First-principles data

With rev-vdW-DF2//r2SCAN+rVV10, we obtain for the etch step CH3Cl(g) → CH3 (on 1 Sb) + Cl (on 1 Ga) (CH3Cl breaking its C-Cl bond) on bare GaSb(110) (1.58 nm² cell) (remark: not checked against measurements) an adsorption energy before reaction (negative if bound) of -0.42 eV and a reaction energy (from the separated reactants to the product) of -1.30 eV.

With rev-vdW-DF2, we obtain for the reaction Si2Cl6* → SiCl2SiCl3* + Cl* on Si-terminated CoSi2(111) precovered with 2.7 Me-amd per nm² (1.49 nm² cell, Me-amd: N,N'-dimethylacetamidinate) (remark: this method missed its lab check on clean surfaces' barriers; the layer has a lower arrangement that the search missed; the barrier may be too low, as DFT didn't follow the whole path) an activation barrier from the adsorbed reactant of 0.24 eV and an energy of the transition state relative to the gas-phase reactant of -0.32 eV.

Calculations on the titanium-hydrogen pair (Ti(Hf)–H(i)) in Hf1 O2 in Pca21, no. 29 (charge -3, spin 1, about C1 symmetry, nucleus: Hf with 7 O at 2.06 to 2.23 Å, 3.37 Å from the atom with the most spin) with HSE (remark: the electron may be partly the host's own) yield a net spin on the atom (in its Voronoi cell) of 0.007 electrons and a net d spin on the atom (in its PAW sphere) of 0.007 electrons.

With r²SCAN, we obtain for C migration along the Σ9 (221)[1-10] symmetrical tilt grain boundary in fcc Ag (remark: this method missed its lab check) an activation energy including any defect formation (along [1-10]) of 0.24 eV, an activation energy including any defect formation (along [11-4]) of 0.79 eV, an activation energy in the easiest direction minus the bulk's of -0.61 eV and an activation energy in the easiest direction minus the bulk's, plus the segregation energy of -0.92 eV.

Calculations on a Si atom (bonded to 4 Cl) of intact adsorbed SiCl4 on bare (110)-oriented tungsten surface (coverage 0.88 per nm²) with r2SCAN ΔSCF on r2SCAN+rVV10 geometries (remark: not checked against measurements; at best metastable, as a reacted form is lower) yield a core-level Si 2p3/2 binding-energy shift (relative to Si bonded to 4 Cl in gaseous SiCl4, after adding the adsorbate-free surface's work function) of -2.00 eV, an initial-state part of the Si 2p3/2 shift (relative to Si bonded to 4 Cl in gaseous SiCl4, after adding the adsorbate-free surface's work function) of 1.29 eV and a final-state (screening) part of the Si 2p3/2 shift (relative to Si bonded to 4 Cl in gaseous SiCl4, after adding the adsorbate-free surface's work function) of -3.29 eV.

With HSE, we obtain for O interstitial near the interface of SiO2 and Si0.75Ge0.25(110) strained to Si (0.3 Å into the Si0.75Ge0.25 from interface 1, bonded to 2 Si at charge 0, bonded to 2 Si at charge -2) (remark: one site in one model; one charge is only metastable; its rebonding leaves an atom further out short of a bond; this method missed its lab check) a transition level above valence band of amorphous SiO2 (-1/-2) of 4.73 eV and a transition level below conduction band of amorphous SiO2 (-1/-2) of 2.74 eV.

Calculations on the reaction O-GaEt2* + OH → O-GaEt(OH)* + Et (ligand's substitution by a radical; following O-H* + GaEt3 → O-GaEt2* + C2H6; the grafted Ga is bonded to one O and one OH of the surface) on β-Ga2O3(010), hydroxylated, terminal OH 5.8 nm⁻², bridging OH 5.8 nm⁻² (1.37 nm² cell) with rev-vdW-DF2//r2SCAN+rVV10 (remark: not checked against measurements; no saddle was found; the path ends above the lowest product, and the step's own rise may be far lower) yield an overall barrier (largest rise from any state to a later one, desorption included) of 0.34 eV.

With DD-RSH-CAM, we obtain for interstitial F in Ge4SeS3 in P-1 (an ordered alloy) a distance from the F atom to its nearest neighbour, Ge (charge +1) of 1.71 Å and a distance from the F atom to its nearest neighbour, Ge (charge -1) of 2.05 Å.

Calculations on the aqueous conversion of [Cu(C6H12NO4)(H2O)2]⁺ (distorted octahedral, doublet, ligand bound by 2 alcohol OH, 1 amine N and 1 carboxyl O, protonated at coordinated alcohol O ×2) to [Cu(C6H12NO4)(H2O)]⁺ (square pyramidal, doublet, ligand bound by 2 alcohol OH, 1 amine N and 1 carboxyl O, protonated at coordinated alcohol O ×2) (balanced by liquid water; ligand, in any protonation state: bicinate) with LC-ωPBE-D3(BJ)/SMD//B3LYP-D4 with no outer waters (remark: not checked against measurements) yield a standard Gibbs energy change at 25 °C of -4.2 kJ/mol.

With r2SCAN with half a core hole, we obtain for an O atom (neighbours Ga at 1.81 Å (which has 4 O), In at 2.09 Å (5 O), In at 2.15 Å (5 O), Zn at 2.37 Å (5 O)) in InGaZnO4 (amorphous, low density, 5.53 g/cm³) (defect-free, quenched sample 8, 1 eV broadening, energy scale calibrated to ZnO's measured peak) (remark: such values missed their lab check; a learned potential made the glass) an onset of the O K-edge absorption (where the cross-section reaches 0.25 Mb) of 532.24 eV, a centroid of the O K-edge absorption (over 528 to 548 eV) of 539.09 eV, a peak energy of the O K-edge absorption (1st of 3 peaks) of 533.6 eV, a peak energy of the O K-edge absorption (2nd of 3 peaks) of 536.3 eV and a peak energy of the O K-edge absorption (3rd of 3 peaks) of 538.4 eV.

With r2SCAN+rVV10 on rev-vdW-DF2 geometries, we obtain for an ordered monolayer of the amine C10H6F17N (R-NH2 → RNH2*, R = 1H,1H,2H,2H-perfluorodecyl) on bare hex-La2O3(0001) (remark: this kind of calculation missed its lab check) a packing density with the lowest energy per molecule (out of 2.49, 2.99 and 3.74) of 2.99 molecules/nm².

Calculations on the etch reaction PdCl2(s) + 2 Hhfac(g) → Pd(hfac)2(g) + 2 HCl(g) of PdCl2 (bulk) in Pnnm with HSE06-D3(BJ)//r2SCAN+rVV10 (remark: only r2SCAN+rVV10 has a lab check's verdict) yield an overall reaction energy per atom removed of 1.70 eV.

With optB88-vdW on rev-vdW-DF2 geometries, we obtain for an ordered monolayer of the alkyne C12H5F17 (R-C≡CH → RCC* + ½ H2, R = 1H,1H,2H,2H-perfluorodecyl) on bare Al(111) (2.42 molecules per nm², 1 per cell) (remark: this kind of calculation missed its lab check; such changes were mostly too negative; noisy by about 0.05 eV; a thicker slab binds a little more weakly) a change in work function on coating of 0.13 eV.

With GGA-PBEsol, we obtain for perovskite BaZrO3 with 2 In for Zr and 1 O vacancy in 8 formula units (lowest arrangement found, stress-free, space group Pmm2, pseudocubic axes a ≤ b ≤ c, single domain at 0 K and fixed strain) (remark: the same calculation in r2SCAN+rVV10 missed its lab check; the cell is polar, so this may be a frozen ferroelectric's response) a mean static permittivity of 40.9, a static permittivity along a of 37.8, a static permittivity along b of 47.5 and a static permittivity along c of 37.2.

Calculations on gaseous WSF4 (name: tetrafluorosulfidotungsten) with G0W0@ωB97X-D3(BJ)//ωB97X-D3(BJ) (remark: not checked against measurements) yield a binding energy of occupied level 1 (counted from the highest, with levels of like energy grouped) of 11.8 eV, a binding energy of occupied level 2 (counted from the highest, with levels of like energy grouped) of 13.4 eV, a binding energy of occupied level 3 (counted from the highest, with levels of like energy grouped) of 14.7 eV, a binding energy of occupied level 4 (counted from the highest, with levels of like energy grouped) of 15.5 eV, a binding energy of occupied level 5 (counted from the highest, with levels of like energy grouped) of 15.9 eV and a binding energy of occupied level 6 (counted from the highest, with levels of like energy grouped) of 16.5 eV.

Calculations on the aqueous-phase reaction SiH2(GeH3)-OH + OH⁻ breaking the Si-O bond (cluster model of SiGe) (3 further explicit waters, etchant at 1 mol/L, associative path) with ωB97M-V/SMD//B3LYP-D4 (remark: this method missed its lab check; the change with temperature is unreliable) yield a Gibbs energy barrier at 80 °C (largest rise from the reactants or any minimum reached first) of 57.8 kJ/mol and a log10 of the Eyring rate per bond in s⁻¹ (80 °C, 1 mol/L of etchant) of 4.3.